## S5SeTi3, neutral titanium vacancy (V(Ti)) (next to 6 S) in a sheet, 27 atoms per supercell
RPBE results
remark: doubtful: the average over energy may be far from the value at the Fermi level itself, and can even change the other way
N(E) within ~0.4 eV of EF: 0.082 states/eV per atom

## Cu4Br3Cl [P-43m]
DFT-PBEsol results
electron effective mass m*: 0.14 mₑ

## wurtzite zinc monosulfide [No. 186], arsenic dopant on a sulfur site (As(S)), 1 of 18 replaced
DFT-PBE results
remark: doubtful: the moment doesn't fit the electron count, so bands are partly filled on this k-mesh
cell spin magnetic moment: 0.788 μB
maximum spin magnetic moment on a single atom: 0.142 μB

## In2GaAs2Sb [Imm2], (010) surface, 19.3 Å film
DFT (LDA) results
remark: doubtful: it includes the strain energy of another functional's geometry
specific surface energy: 0.69 J m⁻²